Calculated properties

At the DFT-PBEsol level, AgZr<sub>4</sub>InC<sub>2</sub> in P-6m2, #187 shows a lowest ω<sub>opt</sub>(Γ) (< 0 if imaginary) of 49.84 cm-1, a phonon resistivity ρ<sub>ph</sub> perpendicular to c at T = 300 K of 36.08 μΩ cm, a phonon-limited resistivity along the c axis at 300 K of 301.3 μΩ cm, an electron-phonon mass enhancement parameter λ of 0.758 and a conduction-electron mean free path at 300 K of 4.085 nm.
At the BLYP level, β-NiMn shows a DOS within ~0.2 eV of E<sub>F</sub> of 0.789 states/eV per atom, an average v<sub>F</sub> of 3.268 10⁵ m/s, a spin polarization near the Fermi level of -64.31 % and a maximum spin magnetic moment on a single atom of 3.529 μB.